{"compound": "(101)-oriented α-cristobalite SiO2 with a single-silanol surface concentration of 4.9 × 10¹⁴ cm⁻²", "system": "Al atom (in C4H10AlO4; bonded to 2 O, and to 2 O of the surface) of the adsorbed product of the step O-AlMe(OiPr)* + O3 → O-Al(OiPr)(OOOMe)* (earlier: AlMe2(OiPr) monomer binds at O-H and loses Me as CH4), surface concentration Γ = 0.61 nm⁻²", "method": "HSE06 ΔSCF on r2SCAN+rVV10 geometries", "remark": "not checked against measurements; the product may have lower forms", "shift in aluminum 2p3/2 binding energy from that of aluminum bonded to O and 2 C in dimethylaluminium isopropoxide vapour [eV]": 0.85}
{"compound": "low-density a-InGaZnO4 (ρ = 4.75 g/cm³)", "system": "Ga atom (bonded to 4 O; 2.79 Å from the defect) at an O vacancy holding one H (charge +1; as H on metal; the missing O was bonded to 1 In and 2 Ga; nearest metals In at 2.0 Å, Ga at 2.7 Å, Ga at 2.9 Å, Zn at 3.2 Å and Zn at 3.3 Å)", "method": "DFT (r2SCAN)", "remark": "not checked against measurements; a learned potential made the glass; includes a lasting rearrangement of the glass; without the cell's charged background, about 0.2 eV higher per unit of positive charge; with the core hole its sign may differ", "Ga 1s XPS binding energy shift (initial-state approximation) referenced to the mean of all Ga sites in the defect-free film [eV]": 0.22, "change in the atom's initial-state Ga 1s binding energy on introducing the defect [eV]": 0.09}